When an In atom (neighbours O at 2.05, 2.06, 2.19, 2.26, 2.30 and 2.52 Å; nearest metal In at 3.10 Å; 4.59 Å from the defect) at an O vacancy (charge +1; the missing O was bonded to 2 In and 1 Ga; nearest metals In at 1.9 Å, In at 2.2 Å, Ga at 2.9 Å, Ga at 3.2 Å and Zn at 3.2 Å) in low-density amorphous InGaZnO₄ (5.53 g/cm³) is calculated with HSE06 on r2SCAN geometries (remark: a learned potential made the glass; this form is never the stable one in HSE06), the net s spin on the atom (in its PAW sphere) is 0.001 electrons, the net p spin on the atom (in its PAW sphere) is 0.000 electrons and the net d spin on the atom (in its PAW sphere) is 0.000 electrons.